Calculated properties

According to SevenNet-l3i5 (machine-learned potential), tetragonal Ce2Co2PbGeH2 (P4mm) has a Voigt–Reuss–Hill shear modulus of 17.01 GPa, a VRH-averaged elastic modulus E of 47.17 GPa, a second-order elastic constant C11 of 116.7 GPa, a second-order elastic constant C12 of 66.10 GPa, a second-order elastic constant C13 of 59.68 GPa and a second-order elastic constant C33 of 65.34 GPa.

At the DFT-LDA level, tetragonal CsRbLi2Te2 (P4mm) shows a Voigt–Reuss–Hill shear modulus of 10.43 GPa, a VRH-averaged elastic modulus E of 26.89 GPa, a second-order elastic constant C11 of 39.74 GPa, a second-order elastic constant C12 of 10.05 GPa and a second-order elastic constant C13 of 14.87 GPa.